Computed values

| compound | space group | case | theory | remark | result |
|---|---|---|---|---|---|
| amorphous ZrO2 on amorphous Al2O3 | - | O atom (bonded to 3 Zr at 2.02 to 2.15 Å; 2.8 Å from the defect's centre; 4.3 Å into the amorphous ZrO2 from the interface) at an O vacancy (charge +2; 5.6 Å into the amorphous ZrO2 from the interface) in a stack | HSE06 | one small model of the interface; includes a wider rearrangement of the stack | ground-state O partial charge from intrinsic atomic orbitals -0.77 e |
| cubic NbC | Fm-3m | Sn dopant on a Nb site, chemical potentials bounded by the elemental phases or spontaneous vacancy formation, competing compounds not considered | r2SCAN | not checked against measurements | dissolution energy of Sn from bulk Sn (Nb-rich) 4.09 eV; dissolution energy of Sn from bulk Sn (C-rich) 4.02 eV |
| α-cristobalite SiO2(101) with 4.9 single silanols per nm² | - | band of the O-H stretch of hydrogen-bonded OH bonded to Mo (one mode per cell) at the reacting site after the step O-MoCl3(OH)* + H2O → O-MoCl2(OH)2* + HCl (earlier: MoCl5 binds at O-H and loses Cl as HCl, then H2O replaces the grafted group's Cl with OH, releasing HCl), 1.6 nm² cell | rev-vdW-DF2 | such values missed their lab check in r2SCAN+rVV10; the product may have lower forms | wave number (harmonic) 3010 cm-1 |
| single Mg adatom on bare CoSi2(111), ending in a Si-Co-Si trilayer | - | - | r2SCAN+rVV10 | this method missed its lab check on metal adatoms | adsorption energy relative to the free atom (negative = bound) -3.210 eV |
| non-crystalline In–Ga–Zn oxide with [In]:[Ga]:[Zn] = 2:1:2 | - | In atom (neighbours O at 2.11, 2.15, 2.23, 2.23, 2.29 and 2.36 Å; nearest metal Ga at 3.15 Å; 3.82 Å from the defect) at an O vacancy (charge +2; the missing O was bonded to 1 In, 1 Ga and 1 Zn; nearest metals Ga at 1.9 Å, Zn at 2.0 Å, In at 2.6 Å, Ga at 3.3 Å and Ga at 3.3 Å) | LAK on r2SCAN geometries | such values missed their lab check, which had only other elements; a learned potential made the glass; includes a lasting rearrangement of the glass | C_Q (e²qQ/h) of ¹¹⁵In -133 MHz; quadrupolar asymmetry parameter η_Q 0.65 |
| amorphous ternary oxide containing indium and gallium in a mole ratio of 1 to 5 | - | In atom (bonded to 6 O; 3.07 Å from the defect) at interstitial H (charge +1; as a hydroxyl; nearest metals Ga at 2.4 Å, In at 2.6 Å, Ga at 2.7 Å, Ga at 2.9 Å and Ga at 3.0 Å) | LAK on r2SCAN geometries | such values missed their lab check, which had only other elements; a learned potential made the glass | C_Q (e²qQ/h) of ¹¹⁵In -179 MHz |
| MoH2(EtCp)2 adsorbed on Mo(110) precovered with 9.1 O per nm² | - | supercell area of 1.75 nm² | rev-vdW-DF2 | an adsorbate's ring lies on the surface, and has nearly left its metal | net charge of the adsorbed species by Bader analysis -1.07 e; ΔΦ (after minus before adsorption) -1.03 eV; harmonic ν_max of the adsorbate 3144 cm-1 |
| the aqueous cleavage of the Si-O bond of SiF3-OSn(OH)3 (a cluster model of a silicate of Sn) by acid hydrolysis with H3O⁺ | - | 3 further explicit waters, etchant at 1 mol/L, associative path | PBE0-D3(BJ)/SMD//B3LYP-D4 | this method missed its lab check; a structure keeps a stray imaginary mode; includes the metal's uptake of water; the metal may hold too few waters; forms with a further bridge, which can be much lower, were left out | ΔG(TS2, 2 H transfers) vs. separated reactants at 25 °C 17.7 kJ mol⁻¹ |
| clean Ru(0001) surface | - | band of the symmetric Ru-N stretch of NH2 bonded to two Ru (one mode per cell) at the reacting site before the step NH2* → NH* + H* (earlier: NH2 is adsorbed alone), 1.0 nm² surface cell | r2SCAN+rVV10 | such values missed their lab check in r2SCAN+rVV10 | wave number (harmonic) 510 cm-1; harmonic band position after H → D exchange 482 cm-1 |
| GaSb | - | Cr dopant on a Ga site, spin-polarized, total moment 3 μB at charge state 0 and 4 μB at charge state -1 | HSE06 | may be a broken-symmetry spin state; such barriers missed their lab check, and real ones can be far lower | E_b (Marcus), electron capture, q = 0 0.55 eV; Marcus barrier for hole capture in charge state -1 0.06 eV |
| hexagonal GeO₂ | - | Mg dopant on a Ge site, spin magnetic moments of 4 and 3 μB in charge states +2 and +1, respectively, metastable in charge state +1 | DD-r2SCAN | it has rearranged away from the named sites; the same atoms are lower as another defect; the spin is unsure; a real capture probably passes through an excited state; such barriers missed their lab check, and real ones can be far lower | ΔE_b for hole capture, q = +1 (classical, from potential energy curves along the configuration coordinate) 0.17 eV; Marcus barrier for hole capture in charge state +1 0.11 eV |
| the reaction Al(iPr-amd)(C2H5)* → Al(C2H5)* + iPr-amd* on Al/Cu-terminated θ-CuAl2(101) | - | iPr-amd: N,N'-diisopropylacetamidinate | optB88-vdW//rev-vdW-DF2 | this method puts whole depositions too far uphill | ΔE of reaction with adsorbates at infinite separation 0.48 eV |
| wurtzite AlN | P63mc | Li on Al's site, net spin 2 μB at charge 0 and 1 μB at charge -1 | HISS | from an extrapolated curve; such barriers missed their lab check, and real ones can be far lower | ΔE_b for hole capture, q = -1 (classical, from potential energy curves along the configuration coordinate) 0.13 eV |
| non-crystalline In–Ga–Zn oxide with [In]:[Ga]:[Zn] = 1:4:1 | - | O atom (bonded to 2 In, 1 Ga and 1 Zn; to 1 In, 1 Ga and 1 Zn without the defect; 2.68 Å from the defect) at an O vacancy holding two H (charge +2; as one H on metal and a hydroxyl; the missing O was bonded to 1 In, 1 Ga and 2 Zn; nearest metals Zn at 1.9 Å, Zn at 2.0 Å, Ga at 2.2 Å, In at 2.4 Å and Ga at 3.5 Å) | LAK on r2SCAN geometries | such values missed their lab check; a learned potential made the glass; the structure isn't a minimum in HSE06; the sign means little, as η is near 1 | C_Q(¹⁷O) 3.59 MHz |
| unpassivated (110) face of rutile-structured TiO₂ | - | ordered monolayer of the carboxylic acid C12H25NO2 (R-COOH → RCOO* + H*, R = 11-aminoundecyl, H* on a surface anion) | BEEF-vdW on rev-vdW-DF2 geometries | not checked against measurements; sensitive to the slab's thickness; a small difference, which magnifies errors; at one density or more, not every molecule is bonded to the surface; at one density or more, protons moved, so the layer isn't quite the equation's product | incremental reaction energy per added molecule (3.49 → 5.23 nm⁻², negative if exothermic) -1.1 eV |
| F-Si(100) surface (2×1, 1 F on each dimer atom) | - | etch step (*Si)SnF3 → *SiF + SnF2(g) (SnF2 leaving; once the site has reacted with 2 F2; Sn in place of the reacting Si atom), cell area 1.18 nm² | HSE06-D3(BJ)//r2SCAN+rVV10 | r2SCAN+rVV10 missed its lab check on barriers | E_a 0.78 eV; largest forward energy span between any two states of the reaction profile, including desorption 1.13 eV |
| polar orthorhombic (Pca21) ZrO₂ with Ga on 12.5% of the cation sites and compensating vacancies on 3.12% of the O sites | - | ε_xx = ε_yy = 0% referred to the polar phase's (001) plane, this phase's own lowest-energy orientation, one SQS realization, Zr₂₈Ga₄O₆₂ | HSE06 on r2SCAN+rVV10 geometries | not checked against measurements; the polar phase is strongly distorted; the best-oriented polar phase is strongly distorted | highest occupied electronic level measured from that of the polar Pca2_1 film, with energies lined up at the anions 0.00 eV; lowest unoccupied level relative to that of the polar Pca21 film, aligned at the anions 0.00 eV |
| Sn at the Σ9 (114)[1-10] symmetric tilt grain boundary in fcc Rh | - | substituting on the most compressed Rh site, one solute atom per 1.23 nm² | r2SCAN | this method missed its lab check | E_seg relative to a substitutional site in bulk Rh (negative if bound) 0.12 eV |
| ordered Hf₀.₅Zr₀.₅O₂ | Pc | Ta dopant on a Hf site, spin-1/2 center of approximate C1 symmetry in the 0 charge state, polar o-phase, Hf and Zr ordered on alternate (001) planes | PBEsol on HSE06 geometries | - | N↑ − N↓ summed over all Hf atoms 0.03 electrons; N↑ − N↓ summed over all O atoms 0.26 electrons; N↑ − N↓ summed over all Ta atoms 0.55 electrons; N↑ − N↓ summed over all Zr atoms 0.17 electrons |
| the gas-phase dissociative ionization e⁻ + La(NHMe)3 → La(NHMe)2 + NHMe⁺ (rearranged) + 2 e⁻ | - | - | B2GP-PLYP-D3(BJ)//ωB97X-D3(BJ) | not checked against measurements | thermochemical onset at 0 K 9.63 eV |
| cubic PtAl₂ | Fm-3m | B at an interstitial site, kick-out configuration with B on the Pt site, in equilibrium with 1 bar B₂H₆ and 1 bar H₂, provided no compound precipitates | r2SCAN | not checked against measurements; the lowest interstitial has a host atom off its site, which may take a high barrier to reach; in the undisturbed crystal it would dissolve less, bind to vacancies much more strongly and perhaps move faster | log10 of the boron solubility (atoms per host atom) at 100 °C -12.6; log10 of the boron solubility (atoms per host atom) at 400 °C -4.3 |
| ZnO | - | Tc dopant on a Zn site, charge +1, spin 2, about Cs symmetry, nucleus: Tc with 5 O at 2.05 to 2.19 Å, part of the defect and with the most spin | HSE06 | transition-metal guests' couplings missed their lab check; the orbital term is left out, and may be large | isotropic hyperfine coupling constant a_iso of ⁹⁹Tc -285 MHz; ⁹⁹Tc dipolar hyperfine constant b (A∥ = a + 2b) -31.9 MHz |
| InGaZnO₄ in a low-density amorphous state at 5.53 g/cm³ | - | In atom (bonded to 5 O; 3.78 Å from the defect) at interstitial H (charge +1; as a hydroxyl; nearest metals Zn at 2.4 Å, Ga at 2.7 Å, Zn at 2.8 Å, Ga at 2.8 Å and Zn at 2.9 Å) | r2SCAN | such values missed their lab check, which had only other elements; a learned potential made the glass | C_Q (e²qQ/h) of ¹¹⁵In -185 MHz; quadrupolar asymmetry parameter η_Q 0.83 |
| amorphous ternary oxide containing gallium and zinc in a mole ratio of 1 to 5 | - | Zn atom (with a share of the trapped electrons; neighbours O at 2.00, 2.05 and 2.12 Å; nearest metal Zn at 2.61 Å; 1.41 Å from the defect) at an O vacancy (charge 0; the missing O was bonded to 1 Ga and 3 Zn; nearest metals Zn at 1.4 Å, Zn at 1.8 Å, Zn at 1.9 Å, Ga at 3.0 Å and Zn at 3.4 Å) | LAK on r2SCAN geometries | such values missed their lab check; a learned potential made the glass; includes a lasting rearrangement of the glass | ⁶⁷Zn NMR quadrupolar coupling parameter C_Q -14.1 MHz; quadrupolar asymmetry parameter η_Q 0.39 |